1. Y substituting for Zr paired with an O vacancy at the 180° domain wall on (010) in polar orthorhombic (Pca2₁) ZrO2, defect complex of charge +1 at (0, 0, 0) and (-0.25, -0.25, 0.25) in the paraelectric parent cell, 3-coordinated O site, one per 54 Å² of wall, tetragonal pattern unreversed, polar layers unshifted, oxygen staying within its cation tetrahedron as the wall advances: r2SCAN+rVV10 (remark: not checked against measurements; the wall slides freely from some places; only estimated from the clean wall's barrier; uncorrected for its images' field, which can attract the wall) maximum cumulative energy rise as the domain wall passes the defect, easier direction 1.175 eV, overall DW propagation barrier across the defect site (harder direction) 1.208 eV
2. amorphous phase of In-Ga-Zn-O with 2:1:1 cation stoichiometry, O atom (bonded to 1 In and 2 Ga; 2.89 Å from the defect) at an O vacancy (charge 0; the missing O was bonded to 1 In, 1 Ga and 2 Zn; nearest metals In at 1.5 Å, Ga at 1.8 Å, Zn at 1.8 Å, Zn at 2.8 Å and Ga at 3.7 Å): r²SCAN (remark: such values missed their lab check; a learned potential made the glass) ¹⁷O quadrupole coupling C_Q (eQV_zz/h) 5.57 MHz, η (EFG) 0.69
3. layered hexagonal phase of AlN with a lutetium cation fraction of 16.7%, constrained to stay flat, on a wurtzite-phase (0001) template at -1% epitaxial strain, single quasirandom Al40Lu8N48 supercell: r2SCAN+rVV10 effective number of nearest neighbors of Al 3.3, mean bond length around Al 1.810 Å, effective number of nearest neighbors of Lu 4.3, mean bond length around Lu 2.100 Å, effective number of nearest neighbors of N 3.1, mean bond length around N 1.829 Å
4. Zr2InC MAX phase in P63/mmc, r2SCAN structure: LAK + Boltzmann transport with a constant relaxation time (remark: the same calculation in r2SCAN missed its lab check on Hall coefficients for a constant mean free path; the mean Hall coefficient's sign depends on the scattering that is assumed; so anisotropic that a polycrystal's value can lie far from the mean) weak-field ordinary Hall coefficient at 295 K with the magnetic field along the a axis -5.50 ×10⁻¹⁰ m³/C, low-field ordinary Hall coefficient RH at 295 K for B ∥ c 2.16 ×10⁻¹⁰ m³/C, direction-averaged ordinary low-field Hall coefficient RH at 295 K (negative for electrons) -2.95 ×10⁻¹⁰ m³/C
5. gas-phase dissociative electron attachment e⁻ + AlH(OiPr) → AlH⁻ + OiPr: r2SCAN-D4//ωB97X-D3(BJ) (remark: not checked against measurements) 0 K thermochemical threshold energy 3.21 eV
6. Zr at the (10-11)[1-210] symmetric tilt grain boundary in hcp Ru, substituting for Ru 1.9 Å from the boundary plane, one solute atom per 0.66 nm²: r²SCAN (remark: this method missed its lab check) dopant or impurity segregation energy, bulk Ru substitutional site as zero (negative if trapped) -0.07 eV
7. gas-phase dissociative electron attachment e⁻ + MoO2Cl(NMe2) → MoO2Cl + NMe2⁻: PBE0-D3(BJ)//ωB97X-D3(BJ) (remark: not checked against measurements) 0 K thermochemical threshold energy 3.21 eV
8. gas-phase reaction SnCl3(OiPr) → SnCl3(OH) + propene: transition-state theory on r2SCAN-D4//PBE0-D3(BJ) (remark: not checked against measurements) log10(k∞/s⁻¹) at 200 °C -9.0, log10(k∞/s⁻¹) at 300 °C -5.0, log10(k∞/s⁻¹) at 400 °C -2.1
9. (001) MgO/BeO superlattice in the rock-salt structure, 4 and 2 cation planes in turn, stress-free, space group Pmn21, pseudocubic axes a ≤ b: LDA (remark: the same calculation in r2SCAN+rVV10 missed its lab check; the rock-salt cell is probably only metastable) frequency of the a-polarised soft phonon 382 cm⁻¹, frequency of the soft mode polarized along b 382 cm⁻¹, ω_soft (E ∥ c) 363 cm⁻¹, relative contribution of the soft mode to the lattice dielectric constant along a 0.25, relative contribution of the soft mode to the lattice dielectric constant along b 0.25, fraction of the c-axis ionic permittivity due to the soft mode 0.44
10. I substituting for one Si atom at a depth of 0.3 Å in Ni/Si-terminated NiSi(111), off-site relaxation of I, indices for a cell with b < a < c: BEEF-vdW on rescaled rev-vdW-DF2 geometries (remark: the same calculation in rev-vdW-DF2 missed its lab check on pure metals) substitution energy of I for Si (I referenced to gas-phase HI minus ½ H2, Si to solid Si) -0.59 eV, solute segregation energy (zero at the corresponding site 4.9 Å deep, negative where this site is more stable) -4.09 eV
11. 3C-SiC:As (F-43m, [As] = 1.5×10²¹ cm⁻³, 3.12% of Si sites), host at its undoped r2SCAN lattice constants, with an ordered array of neutral impurities: r²SCAN (remark: not checked against measurements) Δ_SOC(EF − EC) for the undoped host with rigid bands at the same electron concentration n 0.000 eV
12. reaction Al(N(CH3)2)2(iPr-amd)* → Al(N(CH3)2)2* + iPr-amd* on Al-terminated θ-CuAl2(001), iPr-amd: N,N'-diisopropylacetamidinate: r2SCAN+rVV10//rev-vdW-DF2 (remark: this method puts whole depositions too far uphill) energy change of the surface reaction, each species adsorbed on its own -0.08 eV
13. NbF5 + SiH2I2 → NbF4I + SiH2FI (gas-phase ligand exchange): CCSD(T)//ωB97X-D3(BJ) (remark: not checked against measurements) heat of reaction ΔH at 298 K -18.4 kJ mol⁻¹
14. Ti(NH)Br2* → TiBr2* + NH* on N/Ti-terminated TiN(100): r2SCAN+rVV10//rev-vdW-DF2 (remark: this method puts whole depositions too far uphill) energy change of the surface reaction, each species adsorbed on its own 1.96 eV
15. wurtzite InN in P63mc, Zr on In's site, with chemical potentials relative to the elements of -3.96 eV for Zr and 0 eV for In: r2SCAN with HSE06 band edges + a hydrogenic model with r2SCAN's band mass (remark: an unsure finite-size correction; not checked against measurements) formation energy in the 0 charge state with the Fermi level at the valence band maximum -0.58 eV
16. indium gallium oxide (amorphous, 1 In per 2 Ga), In atom (bonded to 5 O; 2.67 Å from the defect) at an O vacancy holding one H (charge -1; as H on metal; the missing O was bonded to 2 In and 2 Ga; nearest metals Ga at 1.9 Å, Ga at 2.4 Å, In at 2.5 Å, In at 2.6 Å and In at 2.7 Å): HSE06 on r2SCAN geometries (remark: such values missed their lab check, which had only other elements; a learned potential made the glass; metals trap two of the electrons, and in HSE06 such forms are almost never as stable as charge +1) nuclear quadrupole interaction constant C_Q(¹¹⁵In) 499 MHz